Computed values

gas-phase dissociation AcOEt → CH3C(O)OCH2 + CH3, parent molecule: ethyl acetate | r2SCAN-D4//ωB97X-D3(BJ) (remark: not checked against measurements; a structure keeps a stray imaginary mode) | BDE(0 K): 3.42 eV
gas-phase dissociation RuMeCl3 → RuMeCl2 + Cl | r2SCAN-D4//ωB97X-D3(BJ) (remark: not checked against measurements; a ground state's spin is unsure) | BDE(0 K): 2.77 eV